First-principles data

## hexagonal Al2Sc (space group P6/mmm, #191), (11-20) slab, film 8.9 angstroms in thickness
r²SCAN results
⟨dNN⟩: 2.737 angstrom
slab thickness between the outermost nuclei: 6.929 angstrom
minimum distance between any two atoms: 2.582 angstrom

## BaNi2Si (space group Pmmn), (100) surface, 10.0 Å film
r²SCAN results
⟨dNN⟩: 2.481 angstrom
slab thickness between the outermost nuclei: 9.185 angstrom
minimum distance between any two atoms: 2.248 angstrom

## tetragonal AsNi5Te2 (space group I4/mmm, #139), ultrathin sheet, 2-layer
r2SCAN+D3(BJ) results
⟨dNN⟩: 2.463 angstrom
distance between the outermost atomic planes: 15.92 angstrom
mean layer spacing: 9.354 angstrom

## cubic Al2NiRh (space group Fm-3m, #225), (110) slab, film 4.1 angstroms in thickness
r²SCAN results
⟨dNN⟩: 2.484 angstrom
slab thickness between the outermost nuclei: 2.129 angstrom
minimum distance between any two atoms: 2.472 angstrom

## RhTa4, (110) surface slab, approx. thickness: 10 Å, orientation: {310} (parent cubic basis), substitution: Ti for outermost Ta
PBEsol results
⟨dNN⟩: 2.666 angstrom
distance between the outermost atomic planes: 8.518 angstrom
separation between a replacement atom and the closest atom in the rest of the thin film: 2.535 angstrom

## BaCo2Ge2 (space group I4/mmm), (100) surface, 4.0 Å film
PBEsol results
⟨dNN⟩: 2.415 angstrom
slab thickness between the outermost nuclei: 3.346 angstrom
minimum distance between any two atoms: 2.244 angstrom

## cubic hafnium dodecaboride (space group Fm-3m, #225), (001) slab, film 7.3 angstroms in thickness
r²SCAN results
⟨dNN⟩: 1.744 angstrom
slab thickness between the outermost nuclei: 6.081 angstrom
minimum distance between any two atoms: 1.645 angstrom

## IrIn2BiO8 (space group Cmmm), (010) surface, 10.4 Å film
HSE06 results
remark: not the ground state
⟨dNN⟩: 2.002 angstrom
slab thickness between the outermost nuclei: 9.483 angstrom
minimum distance between any two atoms: 1.890 angstrom

## tetragonal Ge2HfTi2 (space group P4/mbm, #127), (101) slab, film 12.2 angstroms in thickness
r²SCAN results
⟨dNN⟩: 2.614 angstrom
slab thickness between the outermost nuclei: 11.63 angstrom
minimum distance between any two atoms: 2.533 angstrom

## hexagonal PdSc6Si2 (space group P-62m, #189), (10-10) slab, film 12.6 angstroms in thickness
r²SCAN results
⟨dNN⟩: 2.728 angstrom
slab thickness between the outermost nuclei: 11.11 angstrom
minimum distance between any two atoms: 2.659 angstrom

## TiCoNi2Si2 (space group P21/m), (001) surface, 13.9 Å film
r²SCAN results
⟨dNN⟩: 2.304 angstrom
slab thickness between the outermost nuclei: 12.99 angstrom
minimum distance between any two atoms: 2.189 angstrom

## rhombohedral Br6Ga2Ra (space group R3, #146), ultrathin sheet, 4-layer
r2SCAN+D3(BJ) results
⟨dNN⟩: 2.499 angstrom
distance between the outermost atomic planes: 26.54 angstrom
mean layer spacing: 7.433 angstrom

## hexagonal CuSiY (space group P63/mmc, #194), (11-20) slab, film 6.1 angstroms in thickness
r²SCAN results
⟨dNN⟩: 2.526 angstrom
slab thickness between the outermost nuclei: 4.235 angstrom
minimum distance between any two atoms: 2.327 angstrom

## rhombohedral InNTi2 (space group R-3m, #166), (11-20) slab, film 7.7 angstroms in thickness
r²SCAN results
⟨dNN⟩: 2.249 angstrom
slab thickness between the outermost nuclei: 6.571 angstrom
minimum distance between any two atoms: 1.953 angstrom

## orthorhombic Ga3Sr2 (space group Cmcm, #63), (001) slab, film 8.6 angstroms in thickness
r²SCAN results
⟨dNN⟩: 2.810 angstrom
slab thickness between the outermost nuclei: 6.607 angstrom
minimum distance between any two atoms: 2.438 angstrom

## niobium monoxide, (110) surface slab, about 10 Å thick, with antimony in place of the outermost niobium
PBEsol results
⟨dNN⟩: 2.043 angstrom
distance between the outermost atomic planes: 9.492 angstrom
separation between a replacement atom and the closest atom in the rest of the thin film: 2.430 angstrom